Simulation summary

HISS predicts that the (100) surface of Cs2NiCl5 [I4mm] (14.4 Å film) has an ionization potential of 7.95 eV.
MACE-MPA-0 (machine-learned potential) gives Ag1 Au1 Co1 Ni1 Sn4 [#8] a shear modulus (Hill average) of 34.07 GPa, a Young's modulus (Hill average) of 89.73 GPa, a highest zone-centre vibration of the computed cell of 200.9 cm⁻¹, an energy of mixing from Ni2AuAgSn4 and Co2AuAgSn4 in the C2/m structure of -1.321 meV/atom, a Poisson's ratio (Hill average) of 0.317 and a longitudinal speed of sound in a polycrystal of 3.711 km/s.
GGA-PBEsol gives a neutral H interstitial defect (H(i)) in Ir3 Ti5 [#193] (relative to the pure elements, supercell of 32 atoms) a defect formation energy of -0.86 eV.
HISS predicts that the Po1 Y1 (001) surface [#225] (slab thickness = 12.5 Å) has a density of states within about 0.2 eV of the Fermi level of 0.590 states/eV per atom.